- cubic barium dichloride, (211) slab: r2SCAN+rVV10 E_surf 0.44 J/m²
- V-phase Nb4Ni4Si7, (110) slab, no spin: r2SCAN meta-GGA E_surf 2.01 J/m²
- Zr8C2N3 (No. 12), (101) slab: r2SCAN meta-GGA E_surf 2.10 J/m²
- La3Mg7In4 (C2/m), (20-1) surface: r2SCAN+rVV10 E_surf 1.01 J/m²
- Ti4ON (Fdd2), (111) surface: r2SCAN meta-GGA E_surf 1.98 J/m²
- Na13Cd2 (No. 2), (110) slab: r2SCAN+rVV10 E_surf 0.33 J/m²
- BeGeAs2 (I-42d), (110) surface: r2SCAN meta-GGA E_surf 0.92 J/m²
- Sc3TaOs4 (Im-3m), (411) surface: r2SCAN meta-GGA E_surf 2.73 J/m²
- Y2CoRu3Si4 (No. 115), (001) slab, no spin: r2SCAN meta-GGA E_surf 1.69 J/m²
- BaPdSn3 (No. 107), (100) slab: r2SCAN meta-GGA E_surf 0.62 J/m²
- C6O3N6 (No. 4), (012) slab: r2SCAN+rVV10 E_surf 0.15 J/m²
- NaAg2GaF6 (No. 14), (001) slab: r2SCAN meta-GGA E_surf 0.51 J/m²
- lead monoselenide (No. 63), (010) slab: r2SCAN+rVV10 E_surf 0.25 J/m²
- ZrTi2O (Cmmm), (001) surface: r2SCAN meta-GGA E_surf 2.35 J/m²
- Os3Ge7 (No. 229), (111) slab: r2SCAN meta-GGA (remark: perhaps lowered by a distortion) E_surf 1.21 J/m²
- Mg2Pd5Al (No. 55), (100) slab: r2SCAN meta-GGA E_surf 1.63 J/m²
- Fe3Co4Al (No. 229), (211) slab: r2SCAN meta-GGA E_surf 2.90 J/m²
- La3Bi2Se (No. 164), (10-12) slab: DFT (PBEsol) E_surf 0.53 J/m²
- MgZnTi2O6 (No. 146), (10-14) slab: r2SCAN meta-GGA E_surf 1.06 J/m²
- PrSmS3 (R-3), (11-20) surface: r2SCAN+rVV10 E_surf 0.85 J/m²
- Hf4MoIr3 (No. 139), (104) slab: r2SCAN meta-GGA E_surf 2.46 J/m²
- half-Heusler yttrium platinum bismuth, (331) slab: r2SCAN+rVV10 E_surf 1.45 J/m²
- orthorhombic InS (Pnnm), (130) surface: r2SCAN+rVV10 E_surf 0.71 J/m²
- BiTiRuO6 (No. 149), (0001) slab: r2SCAN meta-GGA (remark: may be polar) E_surf 1.20 J/m²